First-principles data

1. CaF2-type CoSi2: PBE density of states within about 0.2 eV of the Fermi energy 0.333 states/eV per atom, average electron speed at the Fermi level 7.628 10⁵ m/s
2. Cu3Al5 (Pmm2, no. 25), -2.25% uniaxial strain along [001]: PBE density of states within about 0.2 eV of the Fermi energy 0.337 states/eV per atom, uniaxial stress (+ tensile, − compressive) -1.711 GPa
3. orthorhombic PdGe, +2% biaxial strain in the (010) plane, other dimensions held: PBE density of states within about 0.2 eV of the Fermi energy 0.311 states/eV per atom
4. CoPtNi2Si4 (Pm), +1.2% biaxial strain in the (001) plane: LDA density of states within about 0.2 eV of the Fermi energy 0.273 states/eV per atom, strain energy Es 3.695 meV per atom, average in-plane stress (tensile positive) 3.908 GPa
5. Ti2Ag (I4/mmm, no. 139), -1.5% uniaxial strain along [110]: PW91 density of states within about 0.2 eV of the Fermi energy 0.766 states/eV per atom, average electron speed at the Fermi level 3.214 10⁵ m/s
6. ZrCo3B2 (P6/mmm, no. 191), +2% uniaxial strain along [11-20], other dimensions held: r2SCAN density of states within about 0.2 eV of the Fermi energy 0.508 states/eV per atom, strain energy Es 5.659 meV per atom, uniaxial stress (+ tensile, − compressive) 8.711 GPa
7. TaPtTe4 (C2/m, no. 12): rev-vdW-DF2 density of states within about 0.2 eV of the Fermi energy 0.612 states/eV per atom
8. Ta2Se5 (Cmmm, no. 65): WC density of states within about 0.2 eV of the Fermi energy 0.595 states/eV per atom
9. PtPd2NiGe4 (Pm, no. 6), -3% biaxial strain in the (001) plane: PBEsol density of states within about 0.2 eV of the Fermi energy 0.340 states/eV per atom, strain energy Es 19.20 meV per atom, average in-plane stress (tensile positive) -6.904 GPa
10. TiWRuAl2 (I4mm, no. 107), +2% uniaxial strain along [100], other dimensions held: r2SCAN density of states within about 0.2 eV of the Fermi energy 0.683 states/eV per atom, uniaxial stress (+ tensile, − compressive) 4.773 GPa
11. Mn2Sb2Te5 (P-3m1), +1.5% shear strain between [1-100] and [0001]: rev-vdW-DF2 density of states within about 0.2 eV of the Fermi energy 0.279 states/eV per atom, degree of spin polarisation around EF 12.50 %, highest spin magnetic moment among all atomic sites 4.127 μB, strain energy Es 0.515 meV per atom, shear stress 0.385 GPa
12. LiNiOS (P3m1, no. 156): PBEsol density of states within about 0.2 eV of the Fermi energy 0.523 states/eV per atom, average electron speed at the Fermi level 3.114 10⁵ m/s